First-principles data

Mo2RuIr5Al4 (I4/mmm), uniaxially strained by +1.6% along [100] by GGA-PBEsol => V/N 13.8 Å^3/atom
MoPd4 (I4/m), +3% (001) biaxial strain by r²SCAN => lattice constant a 6.392 Å, c-axis lattice parameter 3.700 Å, ρ_calc 11.46 g/cm^3, average distance from each atom to its closest neighbor 2.706 Å, shortest Pd–neighbor distance in the first coordination shell 2.706 Å, first-shell Pd bond distance (max.) 2.946 Å
Ag3Ga (Pm-3m) by r²SCAN => V/N 16.9 Å^3/atom
HfTaNbC3 (P4mm) by PET-OMat-S (machine-learned potential) => C44 143.0 GPa, Poisson's ratio (Voigt–Reuss–Hill average) 0.238, polycrystalline longitudinal elastic wave velocity v_l 6.619 km/s, transverse wave speed c_T in a polycrystalline solid 3.882 km/s, Debye temperature (elastic) 564.5 K
AlVO4 (Cmcm) by DD-RSH-CAM => calculated direct band gap 6.565 eV
LiRuF6 (P312), under biaxial strain of +2.4% in the (0001) plane, other dimensions fixed by SevenNet-l3i5+D3(BJ) (machine-learned potential) => frequency of the lowest Γ-point optical mode (negative values denote imaginary frequencies) 106.1 cm-1
AlRhF6 (R-3) by HSE => calculated direct band gap 4.376 eV
cubic Na3Sb (Fm-3m), +2.25% (001) biaxial strain by LDA => calculated direct band gap 0.568 eV; vs experiment: Na3Sb (hexagonal, P63/mmc): band gap 1.1 eV (n-type photocathode)
Sr6S5 (C2/m) by HISS => calculated energy band gap 0.81 eV
YAl2 (P6/mmm), +2% (0001) biaxial strain by MS-B86bl (remark: doubtful) => E_strained − E_unstrained 6.823 meV atom⁻¹
Al2BP3 (I-4m2) by LDA => V/N 16.9 Å^3/atom
LaAg2In2 (Fmmm) by HSE => calculated energy band gap 0.00 eV